Calculated properties

glassy InGaZnO4, Ga atom (bonded to 4 O; 3.32 Å from the defect) at an O vacancy (charge 0; the missing O was bonded to 1 In, 1 Ga and 2 Zn; nearest metals Zn at 1.5 Å, Ga at 2.0 Å, Zn at 2.3 Å, In at 2.9 Å and Ga at 3.3 Å) by r²SCAN (remark: such values missed their lab check; a learned potential made the glass) → gallium-71 quadrupolar coupling C_Q -24.2 MHz, electric-field-gradient (EFG) asymmetry η 0.58
clean Cu(111), reaction RuCpEt(CO)2 → C9H9O2Ru* + H* (by C-H scission; RuCpEt(CO)2 = dicarbonyl(cyclopentadienyl)(ethyl)ruthenium), slab cell with a surface area of 0.88 nm² by optB88-vdW//r2SCAN+rVV10 (remark: r2SCAN+rVV10 missed its lab check on barriers; a lower path may exist) → activation energy from the adsorbed state 1.67 eV, apparent barrier (transition state vs. separated reactants) 0.86 eV
H-terminated Si(100)-(2×1) (one H per dimer atom), O atom (in C2HF3O2; bonded to C, and to Si of the surface) of reacted CF3COOH (inserted into a surface Si-Si bond), coverage 0.85 × 10¹⁴ cm⁻² by r2SCAN ΔSCF on r2SCAN+rVV10 geometries (remark: other products may be lower) → binding energy Eb of the oxygen 1s level with respect to the vacuum level of the surface without adsorbates (calibrated to one measured line) 536.78 eV
gas-phase dissociative ionization e⁻ + MnMe2 → MnMe⁺ + CH3 + 2 e⁻ by CCSD(T)//ωB97X-D3(BJ) (remark: not checked against measurements) → thermochemical threshold at 0 K 9.42 eV
EtSH adsorbed on GaN(0001), with NH2 on three in four of the top Ga atoms and NH3 on the rest, coverage 0.95 × 10¹⁴ cm⁻², molecular state by RPBE-D3//r2SCAN+rVV10 (remark: not checked against measurements; the slab has an unscreened polarization field) → Ead (negative values indicate attraction to the surface) -0.40 eV
Ta_Al in CoAl(110) (Al/Co-terminated, site depth 4.1 Å) by BEEF-vdW on rescaled rev-vdW-DF2 geometries (remark: the same calculation in rev-vdW-DF2 missed its lab check on pure metals) → substitution energy of Ta for Al relative to bulk Ta and bulk Al 0.75 eV
transition state 3 of the Sc(OH)2(H2O)-NHSc(OH)2(H2O) + HF2⁻ reaction in water (Sc–N scission pathway, cluster model of ScN), 3 further explicit waters, etchant at 1 mol/L, a path on which the metal first binds the new group; at this point: Sc-N breaks and H transfer by B3LYP-D4/C-PCM → Sc–N(leaving group) distance 2.940 angstrom, absolute value of the imaginary frequency 146 cm^-1
gas-phase dissociative ionization e⁻ + CH2=C=O → CHCO + H⁺ + 2 e⁻, parent molecule: ketene by B2GP-PLYP-D3(BJ)//ωB97X-D3(BJ) (remark: this method's mean absolute error is over its lab check's limit) → thermochemical threshold at 0 K 18.02 eV